Calculations on the B–B complex (B_{Si}–B_{Si}) in 4H-SiC (4H polytype, charge -1, spin 1/2, on the hexagonal site of Si and the hexagonal site of Si, about C1 symmetry, nucleus: C with 4 Si at 1.88 to 1.89 Å, 2.96 Å from the atom with the most spin) with r²SCAN on HSE06 geometries (remark: in a test radical the isotropic part was over 25% off the all-electron value) yield a ¹³C Fermi contact term a of 16.1 MHz and an anisotropic ¹³C HFC A_aniso (A∥ = A_iso + 2A_aniso) of 4.10 MHz.